Simulation summary

| compound | case | method | remark | thermodynamic transition level ε(+1/0) relative to the valence band maximum of amorphous InGaZnO4 [eV] |
|---|---|---|---|---|
| V_O defect in the interface region of a-SiO2 on a-InGaZnO4 | 1.3 Å into the amorphous InGaZnO4 from interface 1 | TASK | one site in one model; a metastable level in HSE06; the same calculation in HSE06 missed its lab check | 1.47 |